Simulation summary

When orthorhombic BCr (sheared by +2.25% between the [001] and [010] axes) is calculated with AM05 (remark: without LO-TO splitting), the highest optical phonon frequency at Γ is 858 cm^-1.
We ran CHGNet 0.3.0 (machine-learned potential) on NbPt3 (Pm-3m) (-0.5% biaxial strain in the (001) plane) (remark: without LO-TO splitting) and found that its highest optical phonon frequency at Γ is 111 cm^-1.
When Cu2Hf3Zn (P4/mmm) is calculated with r2SCAN+SOC, the magnetic moment per atom is 0.26 μB/atom.
We ran DD-RSH-CAM on LuTaO4 (P2/c) (+2.4% uniaxial strain along [010]) (remark: doubtful: the step to a band edge, which was taken from another method's bands, may not hold here) and found that its computed E_gap is 7.32 eV.
We ran DFT (PBEsol) on ordered In0.125Ga0.375Al0.5N (R3m) and found that its heat of formation is -0.90 eV per atom.
We ran DFT (r2SCAN) on AlLuMgO4 (Imma) and found that its lattice parameter a is 5.968 Å, its lattice constant b is 6.274 Å, its lattice constant c is 8.610 Å, its volumetric mass density is 5.980 g cm⁻³, its average nearest-neighbour interatomic distance is 1.985 Å and its shortest Al–neighbor distance in the first coordination shell is 1.919 Å.
We ran DFT (PBEsol) on BaGa2Pt2 (I4/mmm) (at the lattice parameters of BaAu2Ga2) and found that its density of states within about 0.2 eV of the Fermi energy is 0.566 states/eV per atom, its ħω_p (directional average) is 5.110 eV, its Drude plasma frequency for light polarized in the basal plane is 5.782 eV, its ω_p ∥ c is 3.385 eV, its direction-averaged resistivity scaling figure of merit (ρ_0λ) is 12.67 10⁻¹⁶ Ω m² and its (ρλ)_ab is 9.967 10⁻¹⁶ Ω m².
We ran DFT (r2SCAN) on elpasolite Cl6Cs2KSc (Fm-3m) and found that its lattice parameter a is 10.92 Å, its volumetric mass density is 2.871 g cm⁻³ and its average nearest-neighbour interatomic distance is 2.812 Å. As measured, it has a = 10.88 Å (elpasolite (cubic K2NaAlF6 type), powder X-ray diffraction).